First-principles data

1. amorphous silicon oxynitride (N/(N+O) = 0.15): r²SCAN+rVV10 (remark: a learned potential made the glass; this method failed its lab check; its conductivities tend to be low) 100 K thermal conductivity by the Allen-Feldman (AF) method 0.450 W/m·K, 150 K thermal conductivity by the Allen-Feldman (AF) method 0.651 W/m·K, 200 K thermal conductivity by the Allen-Feldman (AF) method 0.796 W/m·K, 250 K thermal conductivity by the Allen-Feldman (AF) method 0.904 W/m·K, 400 K thermal conductivity by the Allen-Feldman (AF) method 1.10 W/m·K, 500 K thermal conductivity by the Allen-Feldman (AF) method 1.17 W/m·K